DFT results

compound & symmetry & system & method & remark & result \\
\hline
Fe7Pt6(10-11) surface & R-3m & 8.1 Å slab & PBEsol & - & γ_surf 2.23 J/m^2 \\
Ti5RhPd4 & P4/mmm & W substituting for Ti (site 3 of 3), 1 in 20 & r2SCAN+SOC & doubtful: it includes the strain energy of another functional's geometry & substitution energy 1.53 eV \\
L11 PtCu & R-3m & Ti substituting for Cu, 1 in 16 & HSE06 & - & DOS near E_F (about ±0.4 eV) 0.349 states/eV per atom \\
In5P3AsSb & Cm & neutral In vacancy (next to 2 As, 1 P and 1 Sb), 30-atom cell, from the pure elements & r2SCAN & - & defect formation enthalpy ΔH_f 2.64 eV \\
CuInTe2 & I-42d & point defect Mo_In, site fraction 1/8 & r2SCAN & - & total magnetic moment per cell 1 Bohr magnetons; maximum atom-resolved spin moment 0.878 Bohr magnetons \\
LaRhGa3 & I4mm & neutral Ga-on-Rh antisite, 25-atom cell & HISS & - & DOS near E_F (about ±0.4 eV) 0.377 states/eV per atom \\
Ta2Ni2GeSi & Pmc21 & (010) surface, 14.1 Å film & BEEF-vdW & - & work function φ 4.42 eV \\
Ge2SiSn & P3m1 & point defect Si_Ge^0 (site 4 of 4), 32 atoms per supercell, pure elements as reference & HSE06 & doubtful: it includes the strain energy of another functional's geometry & defect formation enthalpy ΔH_f 0.09 eV \\
EuBi2O4Br & P4/mmm & Ca substituting for Eu, 1 in 4 & PBEsol & - & lattice parameter a 3.882 angstrom; lattice parameter c 9.148 angstrom; mean dopant-site bond length (CN = 8) 2.431 angstrom; volume change per atom -0.535 % \\
MgSe2Zn & Pmn2_1 & - & LDA & - & theoretical smallest direct gap 1.621 eV \\
HfP2Pd2(11-20) surface & P-3m1 & 7.8 Å slab & PBEsol & - & γ_surf 1.31 J/m^2 \\
YCuAl & P-62m & - & HSE03 & - & DOS near E_F (about ±0.4 eV) 0.470 states/eV per atom \\
Ge15Sn & R3m & point defect V_Ge^0 (site 2 of 15), periodic cell with 48 atoms & GFN1-xTB (tight binding) & - & theoretical E_gap (HOMO-LUMO) 0.000 eV \\
Ta5Pd & P4/mmm & - & PBEsol & without LO-TO splitting & highest-frequency Γ mode without LO–TO splitting 175 cm-1 \\
C4F4N4S3SeSn4 & Pm & - & rev-vdW-DF2 & - & formation energy -0.65 eV atom⁻¹ \\
AgSrTe3V & P2_1/m & - & MACE-MPA-0 (machine-learned potential) & - & bulk modulus B_0 37 GPa \\